hybrid DFT (HSE06) gives an N atom (bonded to 1 Al at 1.91 Å and 3 Ga at 1.94 to 1.97 Å; 3.2 Å from the defect's centre; 6.1 Å into the Al0.25Ga0.75N from the interface at the N face (000-1) of Al0.25Ga0.75N) at an N vacancy (charge +1; 6.1 Å into the Al0.25Ga0.75N from the interface at the N face (000-1) of Al0.25Ga0.75N) in a stack of (0001) Al<sub>0.25</sub>Ga<sub>0.75</sub>N capped with Al<sub>2</sub>O<sub>3</sub> (remark: one small model of the interface; the glass has partly ordered) a ground-state intrinsic atomic orbital (IAO) charge on the nitrogen atom of -0.90 e.